Computed values

amorphous oxide with a metal composition of In:Ga:Zn = 1:1:4, Ga atom (bonded to 4 O; 3.85 Å from the defect) at an O vacancy with one H 3.0 Å away (charge -1; as H on metal; the missing O was bonded to 1 In and 2 Zn; the metals nearest to the vacant site are In at 1.5 Å, Zn at 1.7 Å, Zn at 2.6 Å, Ga at 3.1 Å and Zn at 3.1 Å); r²SCAN (remark: such values missed their lab check; a learned potential made the glass; metals trap two of the electrons, and in HSE06 such forms are almost never as stable as charge +1); quadrupole coupling C_Q of ⁷¹Ga 11.8 MHz; field-gradient asymmetry η 0.60
HfB2 (P6/mmm), Ni on Hf's site, rich limits set by the pure elements or spontaneous vacancies, ignoring other compounds; PBEsol on r2SCAN geometries (remark: not checked against measurements; may not be converged with the cell's size); solution energy (Hf-rich, Ni from bulk Ni) 4.50 eV; solution energy (B-rich, Ni from bulk Ni) 1.27 eV
Si(100)-(2×1), with one H on each dimer atom, etch step (*Si)2SiI2 + I(g) → (*Si)SiI3 + *Si• (I• breaking the Si-Si back bond; once the site has reacted with 1 HI), 1.18 nm² cell; HSE06-D3(BJ)//r2SCAN+rVV10 (remark: not checked against measurements; its electronic state is in doubt; without the halogen atom's spin-orbit coupling); reaction energy (from the separated reactants to the product) -0.80 eV
w-aluminum nitride, Hf_{Al}-Hf_{Al} associate, charge state 0, S = 1, approximately Cs symmetry; PBEsol on HSE06 geometries (remark: the ground state is unsure); net spin on all the Al atoms 0.38 electrons; net spin on all the Hf atoms 1.03 electrons; net spin on all the N atoms 0.59 electrons